DFT results

[r2SCAN+rVV10] a-SiO₂ (4.1 OH/nm²), Mo atom (in Cl2Mo; bonded to 2 Cl, and to 3 O of the surface) of the adsorbed product of the step O-H* + (O)2MoCl3* → (O)3MoCl2* + HCl (earlier: MoCl5 binds at O-H and loses Cl as HCl, then the grafted group loses Cl as HCl to another O-H), at a coverage of 0.69/nm² (remark: one small patch, and a learned potential made the glass; the surface is metastable, as it has a lower form; the product may have lower forms): shortest bond length Mo-Cl = 2.24 Å, longest bond length Mo-Cl = 2.27 Å, shortest bond length Mo-O (to the surface) = 1.82 Å, longest bond length Mo-O (to the surface) = 2.07 Å, height above the adsorbate-free surface's top heavy atom = 0.4 Å